| formula | symmetry | case | theory | remark | result |
|---|---|---|---|---|---|
| cubic ordered Mg0.25Zn0.75Se | P-43m, #215 | Ba-for-Zn substitution (BaZn), an ordered alloy | DFT-HSE06 | a charge may not be stable; a further charge may be stable | highest stable charge 1 e; lowest stable charge 0.00 e |
| monoclinic ZrO2 | P2_1/c, #14 | complex formed by an O vacancy and a Ti-for-Zr substitution (VO–TiZr), charge +1, spin 1/2, on the O site with 3 Zr at a mean 2.09 Å, about C1 symmetry, nucleus: Zr with 7 O at 2.07 to 2.31 Å, 3.34 Å from the atom with the most spin | DFT-HSE06 | not checked against measurements | quadrupole coupling eQVzz/h of ⁹¹Zr -32.7 MHz; field-gradient asymmetry η 0.52 |
| cubic ordered Ga0.75Al0.25P | P-43m, #215 | Zr-for-Ga substitution (ZrGa), an ordered alloy | DD-RSH-CAM | a charge may not be stable; this method missed its lab check | lowest stable charge -1 e |
| wurtzite BeO | P63mc | interstitial Cr, in the growth that favours it most, with chemical potentials relative to the elements of 0 eV for Cr | r2SCAN with HSE06 band edges | a lower state may be missing; not checked against measurements | formation energy with Fermi level at valence band top (charge +1) 5.16 eV; formation energy with Fermi level at valence band top (charge 0) 12.17 eV; formation energy with Fermi level at valence band top (charge -2) 27.19 eV |
| amorphous In-Ga-Zn oxide (In:Ga:Zn = 1:1:2) | - | O atom (of a hydroxyl; neighbours Zn at 2.01 Å (which has 4 O), Zn at 2.02 Å (4 O), Zn at 2.03 Å (3 O); H at 0.987 Å; 0.99 Å from the defect) at interstitial H (charge -1; as a hydroxyl; nearest metals Zn at 2.4 Å, Zn at 2.4 Å, Zn at 2.5 Å, Zn at 2.8 Å and In at 2.9 Å) | DFT-r2SCAN | not checked against measurements; a learned potential made the glass; it may ionize in a larger cell; metals trap two of the electrons, and in HSE06 such forms are almost never as stable as charge +1; includes a lasting rearrangement of the glass; without the cell's charged background, about 0.2 eV higher per unit of positive charge; with the core hole its sign may differ | initial-state O 1s binding-energy shift (relative to its element's mean in the defect-free film) 1.18 eV; initial-state O 1s binding-energy shift (relative to the same atom without the defect) 1.46 eV |
| β-Si3N4 | - | complex formed by a Ti-for-Si substitution and an Al-for-Si substitution (TiSi–AlSi), charge 0, spin 1/2, about C1 symmetry, nucleus: Ti with 4 N at 1.83 to 1.89 Å, part of the defect, 4.48 Å from the atom with the most spin | r2SCAN on HSE06 geometries | transition-metal guests' couplings missed their lab check; in a test radical the isotropic part was over 25% off the all-electron value | isotropic ⁴⁷Ti hyperfine coupling a 0.18 MHz; axial ⁴⁷Ti hyperfine coupling b (A∥ = a + 2b) -0.03 MHz |
| the reaction Rh(CH2CHCHCH2)(Cp)* → Rh(CH2CHCCH2)(Cp)* + H* on Rh(111) precovered with 12.7 H per nm² | - | 1.57 nm² cell | harmonic transition-state theory on rev-vdW-DF2 | this method missed its lab check on clean surfaces' barriers; an adsorbate's ring lies on the surface, and has nearly left its metal; an adsorbed state may be short-lived; the barrier may be too high, as the path starts above the reactants' lowest state; may be too fast, as any rise to the separated fragments isn't counted | log10 of the forward rate constant in s⁻¹ (200 °C) -2.6; log10 of the forward rate constant in s⁻¹ (300 °C) 0.2; log10 of the forward rate constant in s⁻¹ (400 °C) 2.1 |
| β-ZrF4(100) bearing one additional ZrF4 unit | - | reaction Zr(OCH3)3* + F* → ZrF(OCH3)3(g) at the added Zr atom (originally bonded to 6 F), 1.54 nm² cell | r2SCAN+rVV10 | not checked against measurements | desorption energy of the etch product 3.14 eV |
| adsorbed SiCl4 on Si-terminated TaSi2(10-12) carrying 7.9 pre-adsorbed Cl per nm² | - | 1.53 nm² cell | r2SCAN+rVV10//rev-vdW-DF2 | the same calculation in rev-vdW-DF2 missed its lab check on clean surfaces; the surface itself rearranges; the layer rearranges into a lower form than its reference; may include a further rebuilding of the surface | adsorption energy (negative if bound) -0.38 eV; change in adsorption energy from the clean surface (positive if weaker) 0.04 eV |
| polar orthorhombic HfO2 | Pca2_1, #29 | complex formed by a F-for-O substitution and a F-for-O substitution (FO–FO), charge +1, spin 1/2, on the O site with 3 Hf at a mean 2.10 Å and the O site with 3 Hf at a mean 2.10 Å, about C1 symmetry, nucleus: Hf with 7 O at 2.04 to 2.27 Å, 5.8 Å from the atom with the most spin | DD-PBE0 on HSE06 geometries | this charge is never the stable one; the electron may be partly the host's own | net spin on the atom (in its Voronoi cell) 0.004 electrons |
| dissociation of adsorbed HI into adsorbed H and I on Mo(110) with 2.7 preadsorbed CH2CHCH2 per nm² | - | 1.12 nm² cell | optB88-vdW//rev-vdW-DF2 | the same calculation in rev-vdW-DF2 missed its lab check on clean surfaces' barriers; the clean surface was searched harder than the layer; the clean surface's value is doubtful | energy of the transition state less that on the clean surface, both relative to the gas 0.36 eV |
| reaction Al(EtCp)(CH3)* → Al(CH3)* + (EtCp)* on Al-terminated Ni2Al3(10-11) | - | - | harmonic transition-state theory on r2SCAN+rVV10//rev-vdW-DF2 | the same calculation in rev-vdW-DF2 missed its lab check on barriers | log10 of the backward rate constant in s⁻¹ (300 °C, per site at unit coverages) 1.9 |